Calculated properties

crystal & space group & case & functional & remark & result \\
\hline
diamond (carbon) & - & complex of a C self-interstitial and a C self-interstitial, charge +1, spin 1/2, about C2h symmetry, nucleus: C with 4 C at 1.48 to 1.55 Å, 2.43 Å from the atom with the most spin, mean of 4 alike & r2SCAN on HSE06 geometries & - & local spin population from Voronoi analysis 0.009 electrons \\
beta-silicon nitride & - & complex of a Ti substitutional on Si and a N vacancy, charge -3, spin 1, on the N site with 3 Si at a mean 1.74 Å, about Cs symmetry, nucleus: Ti with 3 N at 2.02 to 2.11 Å and 2 Si at 2.48 Å, part of the defect and with the most spin & PBEsol on HSE06 geometries & the ground state is unsure & local spin population from Voronoi analysis 1.152 electrons \\
c-silicon & - & Ta at a substitutional site, charge 0, spin 1/2, about D2d symmetry, nucleus: Si with 4 Si at 2.35 to 2.36 Å, 3.88 Å from the atom with the most spin, mean of 4 alike & DD-PBE0 on HSE06 geometries & - & local spin population from Voronoi analysis 0.001 electrons \\
monoclinic hafnia & P2$_{1}$/c, monoclinic & complex of a F substitutional on O and a F substitutional on O, charge -1, spin 1/2, on the O site with 3 Hf at a mean 2.08 Å and the O site with 3 Hf at a mean 2.08 Å, about C1 symmetry, nucleus: Hf with 7 O at 2.07 to 2.24 Å, 3.34 Å from the atom with the most spin & PBEsol on HSE06 geometries & - & local spin population from Voronoi analysis 0.061 electrons \\
rutile SnO2 & P42/mnm & Al on Sn's site next to a vacancy of O, charge +2, spin 1/2, about Cs symmetry, nucleus: Sn with 6 O at 2.04 to 2.13 Å, 4.61 Å from the atom with the most spin, mean of 2 alike & DD-PBE0 on HSE06 geometries & - & local spin population from Voronoi analysis 0.000 electrons \\
zinc-blende SiGe & F-43m & interstitial Si, an ordered alloy, charge -1, spin 1/2, about C1 symmetry, nucleus: Si with 4 Ge at 2.40 to 2.41 Å, 2.96 Å from the atom with the most spin, mean of 2 alike & hybrid DFT (HSE06) & the state is in doubt; probably depends on the cell's size & local spin population from Voronoi analysis 0.032 electrons; site-projected net spin of s character (PAW sphere) 0.011 electrons; p-projected spin magnetization within the atom's PAW sphere 0.006 electrons; d contribution to the site's PAW-sphere spin magnetisation 0.001 electrons \\
4H-silicon carbide & - & Ga substitutional on Si, 4H polytype, charge 0, spin 1/2, on the hexagonal site of Si, about C1 symmetry, nucleus: Si with 4 C at 1.85 to 1.89 Å, 1.85 Å from the atom with the most spin & r2SCAN on HSE06 geometries & - & local spin population from Voronoi analysis 0.000 electrons \\
α-quartz silicon dioxide & P3$_{2}$21, trigonal & C substitutional on Si, charge -1, spin 1/2, about C1 symmetry, nucleus: Si with 4 O at 1.61 to 1.63 Å, 2.63 Å from the atom with the most spin & r2SCAN on HSE06 geometries & this charge is never the stable one & local spin population from Voronoi analysis 0.005 electrons \\
IGZO & P2/m, monoclinic & Ir substitutional on Ga, Ga and Zn ordered in rows, charge +3, spin 1/2, about Cs symmetry, nucleus: In with 6 O at 2.12 to 2.31 Å, 3.71 Å from the atom with the most spin, mean of 2 alike & hybrid DFT (HSE06) & - & local spin population from Voronoi analysis 0.001 electrons; site-projected net spin of s character (PAW sphere) -0.002 electrons; d contribution to the site's PAW-sphere spin magnetisation 0.002 electrons \\
A-type lanthana & - & O self-interstitial, charge -1, spin 1/2, about C2h symmetry, nucleus: La with 7 O at 2.35 to 2.72 Å, 4.82 Å from the atom with the most spin, mean of 2 alike & r2SCAN on HSE06 geometries & this charge is never the stable one & local spin population from Voronoi analysis 0.008 electrons \\
α-aluminum oxide & R-3c, rhombohedral & complex of an O vacancy and an O vacancy, charge -1, spin 1/2, about Ci symmetry, nucleus: Al with 5 O at 1.88 to 1.98 Å, 2.86 Å from the atom with the most spin, mean of 2 alike & PBEsol on HSE06 geometries & - & local spin population from Voronoi analysis 0.028 electrons \\
zincblende gallium(III) phosphide & F-43m, cubic & P self-interstitial, charge 0, spin 1/2, about Cs symmetry, nucleus: P with 4 Ga at 2.33 to 2.37 Å, 4.66 Å from the atom with the most spin, mean of 2 alike & DD-PBE0 on HSE06 geometries & - & local spin population from Voronoi analysis 0.030 electrons \\
zircon-type hafnium orthosilicate & - & Al substitutional on Si, charge 0, spin 1/2, about Cs symmetry, nucleus: Al with 4 O at 1.70 to 1.82 Å, part of the defect, 1.82 Å from the atom with the most spin & hybrid DFT (HSE06) & a lower, rearranged state exists & local spin population from Voronoi analysis -0.006 electrons; site-projected net spin of s character (PAW sphere) -0.003 electrons; p-projected spin magnetization within the atom's PAW sphere -0.006 electrons \\